* amorphous indium-gallium oxide (1:2 In:Ga), O atom (bonded to 2 In and 1 Ga at 1.82 to 2.17 Å), defect-free, quenched sample 5: LAK on r2SCAN geometries (remark: such values missed their lab check; a learned potential made the glass) C_Q(¹⁷O) 5.09 MHz
* amorphous phase of In-Ga-Zn-O with 1:1:2 cation stoichiometry, In atom (with a share of the trapped electrons; neighbours O at 2.17, 2.20 and 2.36 Å; nearest metal Zn at 2.91 Å; 2.06 Å from the defect) at an O vacancy holding one H (charge -1; as H on metal; the missing O was bonded to 2 In and 2 Zn; nearest metals Zn at 1.7 Å, Zn at 2.0 Å, In at 2.1 Å, In at 2.1 Å and In at 3.1 Å): LAK on r2SCAN geometries (remark: such values missed their lab check, which had only other elements; a learned potential made the glass; it may ionize in a larger cell; metals trap two of the electrons, and in HSE06 such forms are almost never as stable as charge +1) ¹¹⁵In C_Q -337 MHz, EFG tensor asymmetry 0.48
* polar orthorhombic (Pca21) ZrO2 with N on 3.12% of the anion sites and compensating vacancies on 1.56% of the O sites, clamped to the polar phase's (111) plane at 0% biaxial strain, in its own lowest orientation, Zr32O61N2 cell: r2SCAN+rVV10 average volume per cation 34.04 Å3, mean of the two in-plane normal stresses (positive in tension) 0.2 GPa
* the reaction Ru(C6H6)(chd)* → Ru(cyclo[CH2CHCHCHCHCH])(C6H6)* + H* on Ru(10-15), chd: 1,3-cyclohexadiene: optB88-vdW//rev-vdW-DF2 (remark: the same calculation in rev-vdW-DF2 missed its lab check; an adsorbate's ring lies on the surface, and has nearly left its metal; DFT didn't follow the whole path) activation energy from the adsorbed reactant 0.45 eV
* amorphous phase of In-Ga-Zn-O with 4:1:1 cation stoichiometry, O atom (bonded to 2 In, 1 Ga and 1 Zn at 1.97 to 2.26 Å), defect-free, quenched sample 7: r2SCAN with semicore states (remark: such values missed their lab check; a learned potential made the glass) C_Q(¹⁷O) 2.98 MHz
* (110)-oriented silicon with hydrogen surface termination outside the reaction site, band of the Si-Si stretch of SiH3 bonded to Si (mixed with the motion of the slab's own bonds; one mode per cell) at the reacting site after the step Si2H6(g) → SiH3* + SiH3* (at two bonded surface atoms (bare Si and bare Ge)), 1.3 nm² cell: r2SCAN+rVV10 (remark: not checked against measurements; the product may have lower forms; less sure, as it couples to atoms that were held) surface-normal component of the infrared intensity per cell 0.0 km/mol
* α-cristobalite SiO2 cut along the (101) plane and hydroxylated to 4.9 Q³ Si–OH groups per nm², etch step (*CH2)SiF3 + HF(g) + H2O(g) → *CH3 + H2O(g) + SiF4(g) (HF breaking the last Si-C back bond, with H2O as the proton's relay), 1.63 nm² cell: r2SCAN+rVV10 E_HOMO (slab, before reaction, vs. vacuum) -8.29 eV, E_LUMO (slab, before reaction, vs. vacuum) -1.57 eV, change Δp in the outward component of the cell's electric dipole moment from the starting surface to the activated complex -0.16 e Å
* gaseous LaCl2(NMe2), name: dichloro(dimethylamido)lanthanum: G0W0@ωB97X-D3(BJ)//ωB97X-D3(BJ) (remark: not checked against measurements) E_B of occupied level 7 (numbered from the HOMO, degenerate levels grouped) 11.8 eV, E_B of occupied level 8 (numbered from the HOMO, degenerate levels grouped) 13.4 eV, E_B of occupied level 9 (numbered from the HOMO, degenerate levels grouped) 14.2 eV, E_B of occupied level 10 (numbered from the HOMO, degenerate levels grouped) 15.3 eV, E_B of occupied level 11 (numbered from the HOMO, degenerate levels grouped) 15.8 eV, E_B of occupied level 12 (numbered from the HOMO, degenerate levels grouped) 19.9 eV
* an O vacancy with added H and F near the interface of amorphous SiO2 on amorphous InGaZnO4, 0.3 Å into the amorphous SiO2 from interface 1: r2SCAN (remark: one site in one model; a nearby site is lower; a lower state of another sort isn't counted; not checked against measurements) passivation reaction energy (negative if exothermic) exchanging atoms with H2 molecules and F2 molecules, Fermi level at mid-gap of amorphous InGaZnO4 -5.97 eV, reaction energy for defect + HF → passivated defect (negative if exothermic), Fermi level at midgap of amorphous InGaZnO4 -3.15 eV
* SiH3SiHSiH3/IrSi(011) (b < a < c setting, Si-terminated) with 5.1 F/nm² preadsorbed, 1.57 nm² cell: r2SCAN+rVV10//rev-vdW-DF2 (remark: the same calculation in rev-vdW-DF2 missed its lab check on clean surfaces; a bond is so stretched that an adsorbate may be little more than its pieces; an adsorbed state may be short-lived; an adsorbate has partly split) adsorption energy penalty vs. the clean surface (positive = weaker binding) -0.09 eV
* free-standing HfO2 slab (parent phase: tetragonal P42/nmc, orientation: (101), cation layers: 6), indexed on a 3.6 × 3.6 × 5.2 Å cell, bare, doped with 1 Ba for Hf and 1 O vacancy per 45 Å² cell, dopants in the middle layers: one-shot HSE06 on r2SCAN+rVV10 orbitals and geometries (remark: not checked against measurements; includes the doped film's leaving its phase; the k-mesh can miss a band edge) electron affinity of the surface with the higher vacuum level 2.23 eV
* cobalt metal [Fm-3m, cubic], interstitial C paired with interstitial H, 108-site supercell, 3.56 Å apart, sharing 1 host neighbour, C beside 6 Co, H beside 6 Co: r2SCAN excess relaxation volume of the pair over the two separated defects combined 0.0 Å3, max. displacement of a matrix atom 0.12 Å, C Bader charge -0.95 e, minimum C-Co distance 1.84 Å, H Bader charge -0.33 e, minimum H-Co distance 1.71 Å
* the reaction Rh(acac)3* → Rh(CH3C(O)CHC(CH2)O)(acac)2* + H* on Rh(111) precovered with 11.4 Al per nm², 1.57 nm² cell, acac: acetylacetonate: rev-vdW-DF2 (remark: this method missed its lab check on clean surfaces' barriers; the surface itself rearranges; the layer has a lower arrangement that the search missed; the search may have missed a lower arrangement of the layer) activation energy from the adsorbed reactant 0.83 eV
* polar orthorhombic (Pca21) Hf0.75Zr0.25O2 with Sc on 6.25% of the cation sites and compensating vacancies on 1.56% of the O sites, stress-free, one quasi-random Hf23Zr7Sc2O63 cell, uniform polarization reversal through the tetragonal structure: r2SCAN (remark: the same calculation in r2SCAN+rVV10 missed its lab check; real films switch at far lower fields) homogeneous-switching coercive field from the path's steepest slope, forward 13.4 MV/cm, intrinsic coercive field from the maximum slope of the switching path, backward 13.1 MV/cm
* α-aluminum(III) oxide [R-3c, rhombohedral], substitutional carbon impurity at the oxygen site next to a substitutional nitrogen impurity at the oxygen site, charge +1, C1 symmetry, local vibrational mode: the only one, mainly a stretch of N-C: r2SCAN (remark: its lab check passed, but had no case like this; the ground state's spin is unsure) vibrational frequency in the harmonic approximation 1220 cm⁻¹, harmonic frequency with ¹³C substituted for ¹²C at the defect C atom 1193 cm⁻¹, ν̃_harm (¹⁴N → ¹⁵N at the defect's N) 1203 cm⁻¹
* V_O + F near the interface of a-Al2O3 on a-SiO2, 1.7 Å into the amorphous SiO2 from interface 1: r2SCAN (remark: one site in one model; not checked against measurements) binding energy of F relative to a free F atom (positive if bound), charge state +1 before and after binding 6.92 eV, binding energy of F relative to a free F atom (positive if bound), charge state 0 before and after binding 3.47 eV, energy required to remove the F atom to a free atom, with the Fermi level at the VBM of amorphous Al2O3 4.83 eV, binding energy of F relative to a free F atom (positive if bound), Fermi level at midgap of amorphous Al2O3 6.24 eV
* gas-phase abstraction Mo(PhMe)2 + H → Mo(cyclo[C(CH2)CHCHCHCHCH])(PhMe) + H2: PBE0-D3(BJ)//ωB97X-D3(BJ) (remark: the same calculation in ωB97M-V missed its lab check on activation energies) enthalpic barrier at 298 K from infinitely separated reactants along the doublet reaction path 17.3 kJ mol⁻¹
* the reaction Co(CH2CHCH2)* → Co* + CH2CHCH2* on Co/Si-terminated CoSi2(110): optB88-vdW//rev-vdW-DF2 (remark: this method puts whole depositions too far uphill) reaction energy with each species adsorbed separately -0.37 eV
* gallium mononitride, substitutional niobium impurity at the gallium site, charge 0, spin 1, about C3v symmetry, nucleus: Ga with 4 N at 1.94 to 1.97 Å, 3.09 Å from the atom with the most spin, mean of 3 alike: r2SCAN on HSE06 geometries (remark: the isotropic part lacks core polarization; in a test radical the isotropic part was over 25% off the all-electron value) isotropic hyperfine parameter a(⁶⁹Ga) 67.4 MHz, dipolar hyperfine coupling T(⁶⁹Ga) (A∥ = A_iso + 2T) 1.60 MHz
* hydroxylated, reconstructed tetragonal SrTiO3(001) with a SrO termination, twofold Sr-bridging OH and lattice OH, after adsorbing 0.8 HCl per nm², 1.21 nm² cell: r2SCAN+rVV10 (remark: a rebuilt layer, which a real surface needn't reach) initial mean Bader charge of surface O later bonded to 1 added H -1.33 e, final-state mean Bader charge of surface oxygen bonded to 1 added H -1.27 e, d_bb(O–Sr), mean over intact back bonds, before modification, surface O bonded to 1 added H 2.533 Å, mean O–Sr back-bond length after modification, intact back bonds of surface O bonded to 1 added H 2.621 Å
* Ge(100)-2×1 surface saturated with H–Ge–Ge–OH dimers, all oriented the same way within a row, surface Ge atom (bonded to 3 Ge, and to O of the adsorbate; 1.6 Å below the adsorbate-free surface's top heavy atom) beside reacted hexafluoroacetylacetone (enol) (turned into C5H3F6O3 (with OH from the slab, on Ge)), coverage 0.78 per nm²: PBEsol ΔSCF on r2SCAN+rVV10 geometries (remark: its lab check passed, but had no case like this; a 3p hole stands in for the 3d one; other products may be lower) Ge 3d5/2 core ionization energy (relative to the vacuum level of the surface with no adsorbate, calibrated using one experimental peak) 34.47 eV, Ge 3d5/2 chemical shift referenced to the substrate's own Ge 3d5/2 line 0.60 eV
* gas-phase proton-transfer reaction Ti(NH2)I3 + NH3 → Ti(NH2)2I2 + HI: PBE0-D3(BJ)//ωB97X-D3(BJ) (remark: the same calculation in ωB97M-V missed its lab check on transition metals' reaction enthalpies) enthalpy of reaction at 298 K 60.1 kJ mol⁻¹
* CHCHCCH(ads) → CHCCH(ads) + CH(ads) on Mo/Si-terminated t-MoSi2(110): RPBE//rev-vdW-DF2 activation energy from the adsorbed reactant 1.55 eV
* the aqueous conversion of [Cd(H2PO4)2(H2O)4] (octahedral, singlet, ligand bound by 2 phosphoryl O, protonated at phosphoryl O ×4) to [Cd(H2PO4)2(H2O)3] (trigonal bipyramidal, singlet, ligand bound by 2 phosphoryl O, protonated at phosphoryl O ×4), balanced by liquid water; ligand, in any protonation state: phosphate: LC-ωPBE-D3(BJ)/SMD//B3LYP-D4 with no outer waters (remark: not checked against measurements) ΔG⦵ at 25 °C 4.1 kJ mol⁻¹